| Compound | Space group | Functional | Volume per atom [Å³/atom] |
|---|---|---|---|
| Ti2Ta | Cmcm, #63 | DFT (r2SCAN) | 17.6 |
| ordered Hf0.5Zr0.5B2 | P6/mmm, #191 | DFT (PBEsol) | 9.9 |